Calculated properties

RuAl(110)/SiO2(0001) coincidence interface (α-quartz, O-terminated), Co on Al site, 1 solute per 1.26 nm², 10:6 surface unit cell match, twist angle 0°, SiO2 strain 1.1% and -1% / r2SCAN meta-GGA (remark: not checked against measurements; an idealized interface, with no sites tried inside the SiO2; the partner has distorted; the host has moments that may be an artifact; the interface was relaxed in a higher electronic state) / segregation energy from a substitutional site in bulk RuAl (negative if bound) (most stable site) -0.22 eV
Σ5 (210)[001] symmetric tilt coincidence-site-lattice boundary in CsCl-type RuAl with Ni occupying the Ru site, substitutional at the most compressed Ru site, one solute per 1.19 nm² / r2SCAN meta-GGA (remark: not checked against measurements) / segregation energy from a substitutional site in bulk RuAl (negative if bound) 0.12 eV